First-principles data

bare W(110), Cl atom (bonded to Zr, and to W of the surface; one of 3 alike) of intact adsorbed ZrCl4, coverage 0.88 per nm²
functional: r2SCAN+rVV10
remark: partly dissociated, with a bond stretched by over 18%
bond length Cl-Zr: 2.51 Å
bond length Cl-W (to the surface): 2.56 Å
height above the adsorbate-free surface's top heavy atom: 2.6 Å